Calculated properties

Calculations on an In atom (with a share of the trapped electrons; neighbours O at 2.15, 2.26 and 2.30 Å; nearest metal In at 2.97 Å; 2.27 Å from the defect) at an O vacancy holding one H (charge -1; as H on metal; the missing O was bonded to 2 In and 2 Zn; nearest metals Zn at 2.1 Å, In at 2.2 Å, In at 2.3 Å, Zn at 2.3 Å and Ga at 3.4 Å) in low-density amorphous InGaZnO4 (5.24 g/cm³) with r2SCAN (remark: not checked against measurements; a learned potential made the glass; it may ionize in a larger cell; metals trap two of the electrons, and in HSE06 such forms are almost never as stable as charge +1; without the cell's charged background, about 0.2 eV higher per unit of positive charge; with the core hole its sign may differ) yield an initial-state indium 1s core-electron binding energy minus its mean value in the film without defects of 0.40 eV and a defect-induced initial-state shift in the In 1s binding energy of the same atom of -0.12 eV.